Simulation summary

Formula & Symmetry & System & Theory & Remark & ⁶⁹Ga isotropic hyperfine coupling [MHz] & b(⁶⁹Ga) (axial hf term, A∥ = a + 2b) [MHz] \\
\hline
wurtzite GaN & P63mc & Fe on Ga's site next to interstitial Be, charge +1, spin 2, about Cs symmetry, nucleus: Ga with 4 N at 1.92 to 1.96 Å, 3.23 Å from the atom with the most spin & r2SCAN on HSE06 geometries & the isotropic part lacks core polarization; in a test radical the isotropic part was over 25% off the all-electron value & 15.5 & 1.23 \\